Compound	Symmetry	Theory	Elastic constant C11 [GPa]	Elastic constant C12 [GPa]	Elastic constant C13 [GPa]	Elastic constant C33 [GPa]	Elastic constant C44 [GPa]	Elastic constant C14 [GPa]
rhombohedral Ba4S3	R-3m, no. 166	r2SCAN+rVV10	51.5	21.6	18.8	51.3	6.2	1.8